Relaxed structures from a DFT study of these cases:
- solid Ni(C14H14) (C14H14 has SMILES C(=CCc1cc[cH-]c1)Cc1cc[cH-]c1); molecular crystal
- gaseous Ni(C14H14) (C14H14 has SMILES C(=CCc1cc[cH-]c1)Cc1cc[cH-]c1)

They can include metastable forms, forms that only their symmetry keeps from distorting, and reference structures, such as a clean host or a free molecule. Many lattices were held, and may come from another functional.

The crystal (Ni(C14H14), net moment 16 μB), relaxed in rev-vdW-DF2 with the lattice free:
{"group": "P2_1/c", "cell": {"a": 10.901, "b": 14.773, "c": 13.776, "beta": 111.24}, "sites": [["C", "4e", 0.0023, 0.2267, 0.6249], ["C", "4e", 0.0126, 0.172, 0.1383], ["C", "4e", 0.0235, 0.2294, 0.8785], ["C", "4e", 0.035, 0.1696, 0.3676], ["C", "4e", 0.0575, 0.0743, 0.6299], ["C", "4e", 0.0641, 0.5848, 0.6316], ["C", "4e", 0.0757, 0.0767, 0.9046], ["C", "4e", 0.0825, 0.5807, 0.9062], ["C", "4e", 0.0964, 0.679, 0.6472], ["C", "4e", 0.1097, 0.1643, 0.6488], ["C", "4e", 0.1163, 0.6745, 0.9092], ["C", "4e", 0.1296, 0.1658, 0.9113], ["C", "4e", 0.1333, 0.1439, 0.2292], ["C", "4e", 0.1437, 0.1433, 0.3292], ["C", "4e", 0.3607, 0.6082, 0.1724], ["C", "4e", 0.3706, 0.6074, 0.2723], ["C", "4e", 0.3766, 0.0822, 0.5925], ["C", "4e", 0.377, 0.5725, 0.5878], ["C", "4e", 0.3971, 0.084, 0.8541], ["C", "4e", 0.3976, 0.5689, 0.8509], ["C", "4e", 0.4097, 0.6664, 0.5908], ["C", "4e", 0.4301, 0.6631, 0.8664], ["C", "4e", 0.4302, 0.1712, 0.5984], ["C", "4e", 0.4503, 0.1737, 0.8732], ["C", "4e", 0.47, 0.5825, 0.1344], ["C", "4e", 0.4826, 0.0185, 0.6241], ["C", "4e", 0.4916, 0.5802, 0.3634], ["C", "4e", 0.4963, 0.5211, 0.6224], ["H", "4e", 0.0143, 0.1404, 0.066], ["H", "4e", 0.0515, 0.1368, 0.4435], ["H", "4e", 0.0606, 0.6441, 0.1867], ["H", "4e", 0.0776, 0.6471, 0.3512], ["H", "4e", 0.1147, 0.0121, 0.6416], ["H", "4e", 0.1313, 0.0137, 0.922], ["H", "4e", 0.1335, 0.529, 0.6465], ["H", "4e", 0.1514, 0.5243, 0.9254], ["H", "4e", 0.1954, 0.7074, 0.6758], ["H", "4e", 0.2136, 0.1824, 0.6788], ["H", "4e", 0.2154, 0.7017, 0.9304], ["H", "4e", 0.2202, 0.1257, 0.2109], ["H", "4e", 0.2336, 0.1821, 0.9334], ["H", "4e", 0.2386, 0.1246, 0.3888], ["H", "4e", 0.2657, 0.6264, 0.1126], ["H", "4e", 0.2729, 0.0657, 0.5717], ["H", "4e", 0.2782, 0.5447, 0.5663], ["H", "4e", 0.2833, 0.625, 0.2903], ["H", "4e", 0.293, 0.0666, 0.8241], ["H", "4e", 0.2986, 0.5405, 0.823], ["H", "4e", 0.3401, 0.7224, 0.572], ["H", "4e", 0.3608, 0.719, 0.8519], ["H", "4e", 0.3743, 0.2341, 0.5806], ["H", "4e", 0.3939, 0.2362, 0.8617], ["H", "4e", 0.4185, 0.1057, 0.1472], ["H", "4e", 0.4349, 0.1087, 0.3114], ["H", "4e", 0.4531, 0.6149, 0.0582], ["H", "4e", 0.4893, 0.6119, 0.4354], ["Ni", "4e", 0.0031, 0.1386, 0.7503], ["Ni", "4e", 0.496, 0.6092, 0.7474]]}

A free molecule (14 C, 14 H and 1 Ni atoms, net moment 2 μB), relaxed in rev-vdW-DF2:
29
pbc="F F F"
H 1.949 -1.527 -2.449
H -0.253 -2.41 -2.501
H 2.46 0.81 -2.208
H 0.752 1.261 -2.177
H -2.246 -1.077 -2.319
H -1.325 0.427 -2.226
H 1.056 2.379 2.636
H 2.04 -0.124 2.95
H -2.512 0.947 2.552
H -1.507 -1.547 2.866
H 0.734 2.817 -0.018
H 2.311 -1.228 0.495
H -2.475 1.53 -0.094
H -0.84 -2.492 0.421
C 1.12 -0.865 -2.178
C -0.123 -1.363 -2.208
C 1.484 0.542 -1.765
C -1.374 -0.604 -1.832
C 1.295 1.679 1.839
C 1.814 0.361 2.004
C -2.17 0.289 1.757
C -1.64 -1.024 1.922
C 1.131 1.912 0.439
C 1.967 -0.218 0.707
C -2.155 0.594 0.361
C -1.299 -1.528 0.63
C 1.541 0.738 -0.269
C -1.611 -0.526 -0.344
Ni -0.122 0.246 1.007
